MN15-L gives Cd2Zn2Se3Te (C2) a directionally averaged hole effective mass (harmonic mean) of 0.277 m0.